DFT-r2SCAN run on GaH3 (gallium trihydride) (R-3c, No. 167), at 10 GPa finished: lattice constant a = 4.164 Å, lattice constant c = 11.47 Å, density = 4.210 g/cm³, mean distance to the nearest neighbour = 1.699 Å